First-principles data

| compound | case | theory | remark | E_B(C 1s) (adsorbate-free surface E_vac = 0, calibrated to one experimental line) [eV] |
|---|---|---|---|---|
| hydroxylated monoclinic HfO2(-111), with 2.3 terminal OH and 2.3 bridging OH per nm² | C atom (bonded to 3 H and Al) of intact adsorbed AlMeCl2, coverage 0.76 per nm² | PBEsol ΔSCF on r2SCAN+rVV10 geometries | its lab check passed, but had no case like this; a bond of the surface opens | 287.91 |
| (101) surface of α-cristobalite SiO₂ with a single-silanol density of 4.9 nm⁻² | C atom (in C6H8Ir; bonded to 2 H and 2 C; one of 2 alike) of the adsorbed product of the step O-H* + Ir(MeCp)(chd) → O-Ir(chd)* + MeCpH (chd = 1,3-cyclohexadiene), surface concentration Γ = 0.61 nm⁻² | r2SCAN ΔSCF on r2SCAN+rVV10 geometries | its lab check passed, but had no case like this; the product may have lower forms | 290.35 |